First-principles data

one Ta atom on free-standing monolayer 1T-PtS2 with two S vacancies, one in each face and as close as they can be
functional: HSE06+rVV10 on r2SCAN+rVV10 geometries
remark: not checked against measurements; may not be converged; the empty opening is metastable; a trap on the path costs more to leave
trans-sheet penetration energy barrier measured from the as-landed position: 0.47 eV

one Sb atom on free-standing monolayer h-BN with a 21.8° tilt boundary of pentagons and heptagons, with B-B bonds
functional: RPBE on r2SCAN+rVV10 geometries
remark: not checked against measurements
E_a for penetration of the sheet from above, from the landing site: 5.75 eV
through-sheet diffusion barrier from below, starting at the landing site: 5.75 eV

single Mn atom on suspended single-layer 1T-ZrS2 with one V_S in the top face
functional: RPBE on r2SCAN+rVV10 geometries
remark: not checked against measurements
E_a for penetration of the sheet from above, from the landing site: 1.56 eV
through-sheet diffusion barrier from below, starting at the landing site: 2.18 eV

lone Ga atom on a substrate-free pristine 1T-HfSe2 single layer
functional: HSE06+rVV10 on r2SCAN+rVV10 geometries
remark: not checked against measurements; may not be converged
trans-sheet penetration energy barrier measured from the as-landed position: 3.58 eV

one Nb atom on free-standing monolayer 1H-TaS2 with one Ta vacancy
functional: rev-vdW-DF2
remark: not checked against measurements; the atom falls into the opening, which then holds it; a hop in from further out wasn't calculated; leaving the opening costs more
trans-sheet penetration energy barrier measured from the as-landed position: 0.00 eV

single Pt atom on freestanding monolayer 1H-WSe2 with one W and its six coordinating Se atoms removed
functional: r2SCAN+rVV10
remark: not checked against measurements; the empty opening is metastable; the atom falls into the opening, which then holds it; leaving the opening costs more
trans-sheet penetration energy barrier measured from the as-landed position: 0.00 eV

one Bi atom on free-standing pristine monolayer 1H-NbS2
functional: RPBE on rev-vdW-DF2 geometries
remark: not checked against measurements
trans-sheet penetration energy barrier measured from the as-landed position: 5.14 eV

isolated Ag atom on a suspended pristine 1H-MoS2 monolayer
functional: r2SCAN+rVV10
remark: not checked against measurements
trans-sheet penetration energy barrier measured from the as-landed position: 6.35 eV